TaNi3 in I4/mmm, tetragonal, on the lattice of TaPd3
functional: DFT-PBEsol
density of states within about 0.2 eV of the Fermi energy: 0.487 states/eV per atom
mean carrier speed at the Fermi energy: 3.667 10⁵ m/s
largest on-site spin moment: 0.000 Bohr magnetons
ħω_p (directional average): 3.677 eV
intraband plasma frequency ω_p (E ∥ ab): 3.864 eV
intraband plasma energy for polarisation parallel to the c axis: 3.271 eV

RuMnSe4 in Cmmm, orthorhombic
functional: DFT-PBE
volumetric mass density: 6.295 g/cm3
average nearest-neighbor distance: 2.464 Å
cell length a: 8.103 Å
unit-cell parameter b: 8.114 Å
cell length c: 3.787 Å
⟨d_NN⟩ (Se site, 3-fold coordination): 2.468 Å

FePO4-II
functional: DFT-PBEsol
remark: not the ground state
formation enthalpy: -1.85 eV/atom
measured: FePO4 (heterosite, Pnma): formation enthalpy -299.6 kcal/mol

Ag2Al2SeS3 in C2, -3% biaxial strain in the (001) plane
functional: DFT-PBEsol
cell length a: 11.61 Å
unit-cell parameter b: 5.487 Å
cell length c: 5.922 Å
volumetric mass density: 4.418 g/cm3
average nearest-neighbor distance: 2.321 Å
shortest center-to-vertex distance in the Ag coordination polyhedron: 2.479 Å

HgGaSe2Br in P2/m, monoclinic, on the lattice of CdGaSe2Br
functional: DFT-PBEsol
average nearest-neighbor distance: 2.601 Å
⟨d_NN⟩ (Hg site, 6-fold coordination): 2.810 Å

CoF2, sheet
functional: hybrid DFT (HSE06)
calculated band gap E_g: 5.07 eV

WS3 in P4/nmm, tetragonal
functional: PET-OMAD-S (machine-learned potential)
remark: doubtful: it relaxed to a cell whose proportions differ from the given one's by over 8%
stiffness matrix element C44: 0.97 GPa
Poisson's ratio (Voigt–Reuss–Hill average): 0.279

PbCl2, sheet, +1% uniaxial strain along a shortest lattice vector
functional: RPBE
calculated band gap E_g: 3.18 eV